Relaxed structures from a DFT study of Al on Pt's site at the 1/2⟨110⟩ 60° dislocation in Pt (Fm-3m)

They can include metastable forms and reference structures, such as a clean host or a free molecule. Learned potentials proposed many of the starting structures, and made any amorphous part.

The defect in the dipole's cell (AlPt629), relaxed in PBEsol with the first 432 atoms held:
630
Lattice="42.2779 0 -0.6929 1.1936 27.1104 0.6847 0 0 8.3149" pbc="T T T"
Pt 24.826 0.915 -0.37
Pt 29.762 0.766 -0.285
Pt 19.886 1.14 -0.294
Pt 26.504 3.087 -0.287
Pt 14.929 1.365 -0.198
Pt 28.166 5.28 -0.194
Pt 23.306 5.441 -0.23
Pt 25.012 7.633 -0.173
Pt 31.406 2.979 -0.138
Pt 41.211 3.319 -0.053
Pt 34.724 0.798 -0.013
Pt 39.685 1.034 0.012
Pt 36.293 3.096 -0.031
Pt 23.578 12.271 -0.046
Pt 20.491 14.74 0.061
Pt 22.11 16.962 0.119
Pt 6.497 8.136 0.16
Pt 23.827 19.183 0.162
Pt 19.104 19.406 0.208
Pt 25.807 21.382 0.175
Pt 20.867 21.591 0.25
Pt 27.601 23.53 0.167
Pt 29.29 25.69 0.233
Pt 3.283 10.302 0.276
Pt 22.611 23.738 0.27
Pt 24.325 25.874 0.278
Pt 1.832 7.935 0.397
Pt 19.376 26.111 0.375
Pt 3.902 3.552 0.641
Pt 0.425 5.613 0.55
Pt 34.325 25.638 0.584
Pt 2.385 1.282 0.67
Pt 5.384 5.79 0.67
Pt 7.409 1.505 0.841
Pt 42.799 23.824 0.782
Pt 39.347 25.862 0.753
Pt 27.291 0.828 1.023
Pt 22.359 1.022 1.047
Pt 17.409 1.259 1.143
Pt 24.053 3.176 1.091
Pt 12.444 1.446 1.191
Pt 28.954 3.017 1.151
Pt 19.124 3.394 1.151
Pt 9.064 3.68 1.159
Pt 25.738 5.352 1.16
Pt 20.866 5.542 1.173
Pt 15.929 5.752 1.247
Pt 22.625 7.728 1.214
Pt 32.248 0.738 1.261
Pt 33.849 3.011 1.324
Pt 14.135 3.605 1.255
Pt 10.762 5.854 1.346
Pt 17.899 7.949 1.26
Pt 13.284 8.148 1.343
Pt 24.306 9.941 1.27
Pt 19.616 10.17 1.302
Pt 37.2 0.908 1.405
Pt 42.171 1.156 1.377
Pt 38.747 3.204 1.353
Pt 8.763 8.133 1.436
Pt 14.958 10.408 1.369
Pt 21.236 12.392 1.36
Pt 16.558 12.638 1.411
Pt 22.828 14.614 1.423
Pt 2.049 26.11 1.411
Pt 7.009 26.345 1.436
Pt 10.299 10.499 1.458
Pt 11.866 12.784 1.473
Pt 18.149 14.861 1.467
Pt 13.451 15.044 1.499
Pt 8.742 15.061 1.545
Pt 19.773 17.083 1.526
Pt 15.062 17.283 1.539
Pt 10.327 17.362 1.539
Pt 7.154 19.589 1.536
Pt 3.893 21.74 1.505
Pt 8.726 21.892 1.52
Pt 5.439 24.047 1.453
Pt 5.625 10.413 1.583
Pt 7.17 12.741 1.56
Pt 4.032 14.919 1.631
Pt 5.595 17.263 1.58
Pt 21.477 19.298 1.577
Pt 2.381 19.417 1.591
Pt 16.719 19.502 1.596
Pt 11.931 19.631 1.558
Pt 23.322 21.483 1.603
Pt 13.566 21.857 1.617
Pt 25.098 23.625 1.606
Pt 10.327 24.161 1.561
Pt 26.805 25.769 1.621
Pt 4.186 8.041 1.68
Pt 18.426 21.693 1.653
Pt 20.14 23.853 1.695
Pt 15.229 24.049 1.711
Pt 31.791 25.648 1.723
Pt 21.849 25.993 1.715
Pt 11.971 26.372 1.709
Pt 16.908 26.219 1.792
Pt 2.878 5.714 1.933
Pt 1.406 3.435 2.005
Pt 4.893 1.414 2.082
Pt 36.84 25.73 2.113
Pt 41.839 25.987 2.124
Pt 6.46 3.672 2.175
Pt 24.826 0.915 2.402
Pt 29.762 0.766 2.487
Pt 19.886 1.14 2.478
Pt 9.943 1.492 2.474
Pt 26.504 3.087 2.484
Pt 21.594 3.28 2.498
Pt 23.306 5.441 2.541
Pt 14.929 1.365 2.573
Pt 31.406 2.979 2.634
Pt 16.637 3.508 2.587
Pt 28.166 5.28 2.577
Pt 18.411 5.65 2.59
Pt 8.079 5.824 2.644
Pt 25.012 7.633 2.599
Pt 20.252 7.835 2.617
Pt 36.293 3.096 2.741
Pt 41.211 3.319 2.719
Pt 11.615 3.668 2.662
Pt 13.394 5.828 2.683
Pt 15.576 8.061 2.684
Pt 21.955 10.049 2.667
Pt 17.285 10.295 2.717
Pt 23.578 12.271 2.726
Pt 34.724 0.798 2.759
Pt 39.685 1.034 2.783
Pt 11.017 8.177 2.773
Pt 12.629 10.482 2.798
Pt 18.898 12.518 2.77
Pt 14.214 12.732 2.826
Pt 20.491 14.74 2.833
Pt 2.986 23.939 2.84
Pt 4.534 26.236 2.789
Pt 6.497 8.136 2.932
Pt 7.97 10.47 2.898
Pt 9.519 12.784 2.899
Pt 15.803 14.967 2.87
Pt 11.096 15.078 2.904
Pt 22.11 16.962 2.891
Pt 17.423 17.193 2.923
Pt 7.96 17.331 2.938
Pt 12.695 17.344 2.923
Pt 23.827 19.183 2.934
Pt 4.767 19.512 2.939
Pt 9.541 19.634 2.925
Pt 25.807 21.382 2.947
Pt 1.466 21.637 2.916
Pt 6.312 21.83 2.886
Pt 11.142 21.902 2.95
Pt 27.601 23.53 2.939
Pt 7.883 24.131 2.87
Pt 9.486 26.403 2.935
Pt 3.283 10.302 3.048
Pt 4.817 12.664 3.001
Pt 6.387 15.004 2.968
Pt 3.231 17.173 3.01
Pt 19.104 19.406 2.98
Pt 14.325 19.58 2.967
Pt 20.867 21.591 3.021
Pt 15.994 21.783 3.035
Pt 22.611 23.738 3.042
Pt 12.779 24.121 3.044
Pt 29.29 25.69 3.004
Pt 24.325 25.874 3.05
Pt 17.681 23.958 3.103
Pt 19.376 26.111 3.147
Pt 1.832 7.935 3.169
Pt 14.443 26.308 3.173
Pt 0.425 5.613 3.322
Pt 2.385 1.282 3.441
Pt 3.902 3.552 3.412
Pt 5.385 5.79 3.442
Pt 34.325 25.638 3.356
Pt 39.347 25.862 3.524
Pt 7.409 1.505 3.613
Pt 42.799 23.824 3.553
Pt 27.291 0.828 3.794
Pt 22.359 1.022 3.818
Pt 17.409 1.259 3.915
Pt 28.954 3.017 3.923
Pt 24.053 3.176 3.863
Pt 19.124 3.394 3.923
Pt 9.064 3.68 3.931
Pt 25.738 5.352 3.931
Pt 20.866 5.543 3.944
Pt 32.248 0.738 4.032
Pt 12.444 1.446 3.963
Pt 14.135 3.605 4.027
Pt 15.929 5.752 4.018
Pt 22.625 7.728 3.986
Pt 17.9 7.949 4.032
Pt 24.306 9.941 4.042
Pt 42.171 1.156 4.149
Pt 33.849 3.011 4.096
Pt 38.747 3.204 4.125
Pt 10.763 5.854 4.118
Pt 13.284 8.148 4.114
Pt 19.616 10.17 4.074
Pt 14.958 10.408 4.14
Pt 21.236 12.392 4.132
Pt 37.2 0.908 4.177
Pt 8.763 8.133 4.208
Pt 10.299 10.499 4.23
Pt 16.558 12.638 4.183
Pt 11.866 12.784 4.245
Pt 22.828 14.614 4.195
Pt 18.149 14.861 4.239
Pt 5.439 24.047 4.225
Pt 2.049 26.11 4.182
Pt 7.009 26.345 4.208
Pt 7.17 12.741 4.331
Pt 13.451 15.044 4.271
Pt 8.742 15.061 4.316
Pt 19.773 17.083 4.298
Pt 15.062 17.283 4.311
Pt 10.327 17.362 4.311
Pt 21.477 19.298 4.349
Pt 7.153 19.589 4.308
Pt 11.931 19.631 4.33
Pt 3.893 21.74 4.277
Pt 8.726 21.892 4.292
Pt 10.327 24.161 4.332
Pt 5.625 10.413 4.355
Pt 4.032 14.919 4.403
Pt 5.595 17.263 4.352
Pt 2.381 19.417 4.362
Pt 16.719 19.502 4.367
Pt 23.322 21.483 4.375
Pt 18.426 21.693 4.425
Pt 13.566 21.857 4.389
Pt 25.097 23.625 4.377
Pt 26.805 25.769 4.392
Pt 4.186 8.041 4.452
Pt 20.14 23.853 4.467
Pt 15.229 24.049 4.482
Pt 31.791 25.648 4.495
Pt 21.849 25.992 4.487
Pt 11.971 26.372 4.48
Pt 16.908 26.219 4.564
Pt 2.878 5.714 4.705
Pt 1.406 3.435 4.777
Pt 4.894 1.414 4.854
Pt 6.46 3.672 4.947
Pt 36.84 25.729 4.884
Pt 41.839 25.987 4.895
Pt 24.826 0.915 5.174
Pt 19.886 1.14 5.25
Pt 9.943 1.492 5.246
Pt 29.762 0.766 5.259
Pt 14.929 1.365 5.345
Pt 26.504 3.087 5.256
Pt 21.594 3.28 5.27
Pt 28.166 5.28 5.349
Pt 23.306 5.441 5.313
Pt 31.406 2.979 5.406
Pt 16.638 3.508 5.359
Pt 11.615 3.668 5.433
Pt 18.412 5.65 5.362
Pt 8.079 5.824 5.416
Pt 25.012 7.633 5.37
Pt 20.252 7.835 5.389
Pt 21.955 10.049 5.439
Pt 34.724 0.798 5.53
Pt 36.293 3.096 5.513
Pt 41.211 3.319 5.491
Pt 13.394 5.828 5.455
Pt 15.576 8.061 5.456
Pt 11.017 8.177 5.545
Pt 17.285 10.295 5.489
Pt 23.578 12.271 5.498
Pt 18.898 12.518 5.542
Pt 39.685 1.034 5.555
Pt 12.629 10.482 5.569
Pt 14.214 12.732 5.597
Pt 20.491 14.74 5.604
Pt 15.803 14.967 5.641
Pt 2.986 23.939 5.612
Pt 7.883 24.131 5.642
Pt 4.534 26.236 5.56
Pt 6.497 8.136 5.703
Pt 7.97 10.47 5.67
Pt 9.519 12.784 5.67
Pt 6.387 15.004 5.739
Pt 11.096 15.078 5.675
Pt 22.11 16.962 5.663
Pt 17.423 17.193 5.695
Pt 7.96 17.331 5.71
Pt 12.695 17.344 5.695
Pt 23.827 19.183 5.705
Pt 4.767 19.512 5.711
Pt 9.541 19.634 5.697
Pt 14.325 19.58 5.739
Pt 25.806 21.382 5.718
Pt 1.465 21.637 5.688
Pt 6.312 21.83 5.658
Pt 11.142 21.902 5.722
Pt 27.6 23.529 5.711
Pt 9.486 26.403 5.706
Pt 3.283 10.302 5.819
Pt 4.817 12.664 5.772
Pt 3.231 17.173 5.782
Pt 19.104 19.406 5.751
Pt 20.867 21.591 5.793
Pt 15.994 21.783 5.807
Pt 22.61 23.738 5.813
Pt 12.779 24.121 5.815
Pt 29.29 25.69 5.776
Pt 24.325 25.874 5.822
Pt 1.832 7.935 5.94
Pt 17.68 23.958 5.875
Pt 19.376 26.111 5.919
Pt 14.443 26.308 5.944
Pt 0.425 5.613 6.093
Pt 34.325 25.638 6.127
Pt 2.385 1.282 6.213
Pt 3.902 3.552 6.184
Pt 5.385 5.79 6.213
Pt 42.799 23.824 6.325
Pt 39.347 25.862 6.296
Pt 7.409 1.505 6.384
Pt 27.291 0.828 6.566
Pt 22.359 1.022 6.59
Pt 24.053 3.176 6.634
Pt 17.409 1.259 6.687
Pt 12.444 1.446 6.735
Pt 28.954 3.017 6.695
Pt 19.124 3.394 6.695
Pt 9.064 3.68 6.702
Pt 25.738 5.352 6.703
Pt 20.866 5.543 6.716
Pt 32.248 0.738 6.804
Pt 14.135 3.605 6.798
Pt 15.929 5.752 6.79
Pt 22.625 7.728 6.758
Pt 17.9 7.949 6.803
Pt 24.306 9.941 6.814
Pt 19.616 10.17 6.846
Pt 37.2 0.908 6.948
Pt 42.171 1.156 6.921
Pt 33.849 3.011 6.867
Pt 38.747 3.204 6.897
Pt 10.762 5.854 6.889
Pt 13.284 8.148 6.886
Pt 14.958 10.408 6.912
Pt 21.236 12.392 6.904
Pt 8.763 8.133 6.98
Pt 10.299 10.499 7.002
Pt 16.558 12.638 6.954
Pt 11.866 12.784 7.017
Pt 22.828 14.614 6.966
Pt 18.149 14.861 7.011
Pt 13.451 15.044 7.042
Pt 3.893 21.74 7.048
Pt 5.439 24.047 6.996
Pt 2.049 26.11 6.954
Pt 7.009 26.345 6.979
Pt 5.625 10.413 7.126
Pt 7.17 12.741 7.103
Pt 8.742 15.061 7.088
Pt 19.773 17.083 7.07
Pt 5.595 17.263 7.123
Pt 15.062 17.283 7.083
Pt 10.327 17.362 7.083
Pt 21.477 19.298 7.12
Pt 2.381 19.417 7.134
Pt 16.719 19.502 7.139
Pt 7.153 19.589 7.08
Pt 11.931 19.631 7.101
Pt 23.322 21.483 7.147
Pt 8.726 21.892 7.063
Pt 25.097 23.625 7.149
Pt 10.327 24.161 7.104
Pt 4.186 8.041 7.224
Pt 4.032 14.919 7.174
Pt 18.426 21.693 7.196
Pt 13.566 21.857 7.16
Pt 20.14 23.853 7.239
Pt 26.805 25.769 7.164
Pt 15.229 24.049 7.254
Pt 31.791 25.648 7.266
Pt 21.849 25.992 7.259
Pt 16.908 26.219 7.336
Pt 11.971 26.372 7.252
Pt 1.406 3.435 7.549
Pt 2.878 5.714 7.477
Pt 4.893 1.414 7.625
Pt 6.46 3.672 7.718
Pt 36.84 25.729 7.656
Pt 41.839 25.987 7.667
Pt 9.943 1.492 8.018
Pt 21.594 3.28 8.042
Pt 16.637 3.508 8.131
Pt 18.411 5.65 8.134
Pt 11.615 3.668 8.205
Pt 8.079 5.824 8.187
Pt 13.393 5.828 8.227
Pt 20.252 7.835 8.16
Pt 15.576 8.061 8.227
Pt 21.955 10.049 8.211
Pt 11.017 8.177 8.317
Pt 17.285 10.295 8.261
Pt 12.629 10.482 8.341
Pt 18.898 12.518 8.314
Pt 4.533 26.236 8.332
Pt 7.97 10.47 8.442
Pt 14.214 12.732 8.369
Pt 9.519 12.784 8.442
Pt 15.803 14.967 8.413
Pt 11.096 15.078 8.447
Pt 6.312 21.83 8.429
Pt 2.986 23.939 8.384
Pt 7.883 24.131 8.414
Pt 4.817 12.664 8.544
Pt 6.387 15.004 8.511
Pt 17.423 17.193 8.467
Pt 7.96 17.331 8.482
Pt 12.695 17.344 8.467
Pt 4.767 19.512 8.483
Pt 9.541 19.634 8.468
Pt 14.325 19.58 8.511
Pt 1.465 21.637 8.46
Pt 11.142 21.902 8.493
Pt 9.485 26.403 8.478
Pt 3.231 17.173 8.554
Pt 15.994 21.783 8.578
Pt 17.68 23.958 8.647
Pt 12.779 24.121 8.587
Pt 14.443 26.308 8.716
Pt 40.856 10.076 -0.264
Pt 42.398 12.442 -0.336
Pt 39.243 14.58 -0.259
Pt 39.348 7.726 -0.169
Pt 36.133 9.901 -0.16
Pt 37.702 12.221 -0.211
Pt 33.007 5.254 -0.098
Pt 37.837 5.405 -0.083
Pt 29.798 7.505 -0.135
Pt 34.577 7.569 -0.115
Pt 31.401 9.777 -0.117
Pt 26.669 9.854 -0.117
Pt 28.286 12.097 -0.077
Pt 33.005 12.115 -0.123
Pt 29.876 14.358 -0.053
Al 34.551 14.411 -0.136
Pt 25.169 14.496 0.011
Pt 31.426 16.644 -0.04
Pt 32.963 18.986 -0.021
Pt 26.769 16.726 0.051
Pt 28.442 18.985 0.077
Pt 30.984 21.284 0.074
Pt 32.675 23.462 0.27
Pt 36.343 21.347 0.755
Pt 37.829 23.59 0.783
Pt 41.307 21.53 0.871
Pt 39.896 19.205 1.02
Pt 40.049 12.331 1.117
Pt 41.605 14.701 1.057
Pt 38.432 16.833 1.14
Pt 30.591 5.237 1.245
Pt 27.405 7.557 1.228
Pt 41.733 7.83 1.162
Pt 38.496 9.971 1.184
Pt 35.335 12.178 1.207
Pt 36.866 14.474 1.168
Pt 35.418 5.316 1.307
Pt 40.266 5.506 1.277
Pt 32.193 7.513 1.269
Pt 36.962 7.634 1.251
Pt 29.037 9.797 1.271
Pt 33.773 9.835 1.252
Pt 30.643 12.07 1.289
Pt 25.927 12.167 1.323
Pt 32.237 14.36 1.274
Pt 33.767 16.643 1.275
Pt 35.228 18.992 1.257
Pt 27.515 14.404 1.366
Pt 29.099 16.653 1.395
Pt 30.708 18.961 1.418
Pt 24.441 16.838 1.475
Pt 26.15 19.072 1.508
Pt 28.347 21.308 1.508
Pt 30.122 23.47 1.533
Pt 33.657 21.314 1.562
Pt 0.935 10.184 1.742
Pt 2.468 12.557 1.678
Pt 0.866 17.07 1.682
Pt 35.274 23.471 2.021
Pt 40.326 23.708 2.188
Pt 42.272 19.314 2.336
Pt 38.854 21.427 2.259
Pt 42.398 12.443 2.436
Pt 40.788 16.957 2.446
Pt 40.858 10.074 2.508
Pt 39.261 14.585 2.515
Pt 37.542 19.099 2.504
Pt 29.801 7.51 2.636
Pt 39.348 7.725 2.602
Pt 36.136 9.878 2.617
Pt 37.688 12.233 2.558
Pt 34.558 14.404 2.593
Pt 36.102 16.73 2.609
Pt 33.006 5.253 2.673
Pt 37.838 5.401 2.687
Pt 34.578 7.559 2.655
Pt 31.406 9.784 2.654
Pt 26.669 9.853 2.654
Pt 28.279 12.095 2.695
Pt 32.988 12.087 2.651
Pt 29.857 14.356 2.725
Pt 31.438 16.634 2.728
Pt 25.167 14.496 2.782
Pt 26.769 16.727 2.823
Pt 28.44 18.988 2.849
Pt 32.957 19.014 2.759
Pt 30.982 21.286 2.846
Pt 32.674 23.462 3.042
Pt 1.68 14.815 3.074
Pt 36.352 21.35 3.525
Pt 41.306 21.529 3.642
Pt 37.834 23.591 3.553
Pt 41.618 14.703 3.83
Pt 39.896 19.206 3.792
Pt 41.732 7.829 3.933
Pt 40.047 12.329 3.885
Pt 38.445 16.837 3.913
Pt 30.591 5.239 4.016
Pt 40.266 5.506 4.048
Pt 32.192 7.511 4.04
Pt 27.407 7.557 3.999
Pt 36.966 7.619 4.025
Pt 29.036 9.796 4.043
Pt 33.774 9.816 4.026
Pt 38.497 9.971 3.953
Pt 35.336 12.153 3.997
Pt 36.895 14.482 3.965
Pt 35.226 19.007 4.027
Pt 35.417 5.31 4.079
Pt 30.631 12.068 4.063
Pt 25.924 12.165 4.096
Pt 27.503 14.405 4.14
Pt 32.221 14.356 4.063
Pt 33.764 16.665 4.061
Pt 29.102 16.655 4.165
Pt 24.441 16.838 4.247
Pt 30.703 18.961 4.189
Pt 26.149 19.072 4.28
Pt 28.347 21.309 4.281
Pt 33.671 21.327 4.336
Pt 30.121 23.47 4.305
Pt 2.468 12.557 4.45
Pt 0.936 10.184 4.514
Pt 0.87 17.072 4.454
Pt 35.282 23.473 4.794
Pt 38.852 21.426 5.032
Pt 40.325 23.707 4.96
Pt 42.272 19.313 5.109
Pt 42.398 12.442 5.207
Pt 40.789 16.956 5.22
Pt 40.858 10.074 5.279
Pt 37.689 12.231 5.335
Pt 39.264 14.585 5.277
Pt 37.541 19.097 5.277
Pt 33.006 5.253 5.446
Pt 29.801 7.51 5.409
Pt 34.578 7.558 5.429
Pt 39.348 7.725 5.374
Pt 31.406 9.784 5.427
Pt 26.669 9.854 5.427
Pt 36.138 9.877 5.378
Pt 32.988 12.086 5.418
Pt 34.554 14.405 5.444
Pt 36.103 16.728 5.376
Pt 37.838 5.401 5.461
Pt 28.28 12.096 5.468
Pt 29.86 14.357 5.487
Pt 31.441 16.635 5.506
Pt 32.956 19.02 5.52
Pt 25.168 14.496 5.555
Pt 26.769 16.727 5.595
Pt 28.44 18.987 5.62
Pt 30.985 21.287 5.617
Pt 1.68 14.815 5.847
Pt 32.676 23.461 5.815
Pt 36.343 21.342 6.299
Pt 37.829 23.589 6.325
Pt 41.307 21.529 6.413
Pt 41.606 14.701 6.604
Pt 39.895 19.204 6.565
Pt 41.733 7.83 6.705
Pt 38.497 9.969 6.723
Pt 40.049 12.331 6.655
Pt 38.434 16.832 6.688
Pt 30.591 5.237 6.787
Pt 40.266 5.506 6.82
Pt 32.192 7.513 6.812
Pt 27.405 7.557 6.77
Pt 36.962 7.634 6.798
Pt 29.037 9.797 6.815
Pt 33.772 9.832 6.8
Pt 30.645 12.072 6.836
Pt 35.335 12.176 6.784
Pt 36.879 14.475 6.754
Pt 33.77 16.636 6.848
Pt 35.227 18.982 6.798
Pt 35.418 5.317 6.852
Pt 25.928 12.168 6.868
Pt 27.516 14.404 6.914
Pt 32.247 14.361 6.86
Pt 29.1 16.653 6.934
Pt 24.441 16.838 7.019
Pt 30.707 18.963 6.959
Pt 26.15 19.072 7.052
Pt 28.347 21.307 7.053
Pt 33.658 21.309 7.109
Pt 30.122 23.47 7.077
Pt 2.467 12.557 7.221
Pt 0.867 17.069 7.227
Pt 0.935 10.184 7.286
Pt 35.275 23.469 7.565
Pt 40.325 23.708 7.731
Pt 38.858 21.434 7.803
Pt 42.272 19.313 7.88
Pt 40.783 16.954 7.991
Pt 37.543 19.111 8.047
Pt 36.09 16.703 8.15
Pt 1.678 14.814 8.618
